## C14H4S12 in #4
r²SCAN+D4 results
directionally averaged hole effective mass (harmonic mean): 1.208 m_e

## C6N6O3 in #4, (001) biaxial strain, ε = +0.75%
PBEsol+D3 results
remark: doubtful
directionally averaged hole effective mass (harmonic mean): 6.088 m_e

## carbonyl sulphide (COS) in #160, (10-10) biaxial strain, ε = +2%
TASK results
remark: doubtful
directionally averaged hole effective mass (harmonic mean): 5.154 m_e

## NbScCaRaO6 in #216
LAK results
remark: doubtful
directionally averaged hole effective mass (harmonic mean): 1.445 m_e

## SnPbMg2Se2Te2 in P3m1
PBEsol results
directionally averaged hole effective mass (harmonic mean): 0.552 m_e
median optical transition energy E_med: 3.565 eV

## ordered YSc0.5Ga0.5N2 in #12
LAK results
directionally averaged hole effective mass (harmonic mean): 0.567 m_e

## C3NH5I, atomically thin sheet, at the lattice parameters of C3NH5Br
HSE06 results
remark: doubtful
directionally averaged hole effective mass (harmonic mean): 2.325 m_e

## silver(I) phosphide (Ag3P) in #221
optB88-vdW results
directionally averaged hole effective mass (harmonic mean): 0.678 m_e
c11: 112.2 GPa
c12: 9.55 GPa
c44: -0.61 GPa

## alpha-germanium(II) selenide, -1.5% strain applied along the [010] axis
rev-vdW-DF2 results
directionally averaged hole effective mass (harmonic mean): 0.357 m_e
elastic strain energy: 0.846 meV/atom
uniaxial tensile stress (negative in compression): -0.744 GPa

## CuAsO4 in #12
MGGAC results
directionally averaged hole effective mass (harmonic mean): 3.705 m_e

## C6H2B2Br2Se4 in #2, at the lattice parameters of C6H2B2Cl2Se4
rev-vdW-DF2 results
remark: doubtful
directionally averaged hole effective mass (harmonic mean): 2.672 m_e

## Al2SeSCl2 in #6, +2.4% strain applied along the [010] axis
PBEsol+D3(BJ) results
directionally averaged hole effective mass (harmonic mean): 1.167 m_e
median optical transition energy E_med: 7.017 eV
elastic strain energy: 2.589 meV/atom
uniaxial tensile stress (negative in compression): 1.627 GPa

## RbLiPbF6 (rubidium lithium lead fluoride) in #149, at the lattice parameters of RbLiGeF6
HSE06 results
remark: doubtful
directionally averaged hole effective mass (harmonic mean): 4.541 m_e

## C14H24Sn2 in #12
LDA results
remark: doubtful
directionally averaged hole effective mass (harmonic mean): 2.215 m_e

## ZnMg5S2Te4 in #8
r²SCAN results
directionally averaged hole effective mass (harmonic mean): 0.467 m_e

## KNaZnO2 (potassium sodium zinc oxide) in #12
r²SCAN results
remark: doubtful
directionally averaged hole effective mass (harmonic mean): 1.161 m_e

## YRhH6 in R-3m
TASK results
directionally averaged hole effective mass (harmonic mean): 0.277 m_e

## In2WO6 (indium tungsten oxide) in #12, at the lattice parameters of Bi2WO6
PBEsol results
remark: doubtful
directionally averaged hole effective mass (harmonic mean): 2.814 m_e

## KBrF2 in #166
PBEsol results
directionally averaged hole effective mass (harmonic mean): 2.161 m_e
c11: 23.68 GPa
c12: 12.24 GPa
c13: 15.93 GPa
c33: 33.94 GPa

## HP1-SiS2 in P21/c, +3.6% shear strain between [010] and [100]
TASK results
directionally averaged hole effective mass (harmonic mean): 1.932 m_e

## HgB2C8N8 in #164, at p = 1 GPa
rev-vdW-DF2 results
remark: doubtful
directionally averaged hole effective mass (harmonic mean): 3.876 m_e

## HgI in I4/mmm, at 1 GPa
LDA results
directionally averaged hole effective mass (harmonic mean): 0.423 m_e

## ZrS2I2 in P-1
r²SCAN+D3(BJ) results
directionally averaged hole effective mass (harmonic mean): 1.488 m_e

## CaIn2Te4 (calcium indium telluride) in #97
r²SCAN results
directionally averaged hole effective mass (harmonic mean): 0.498 m_e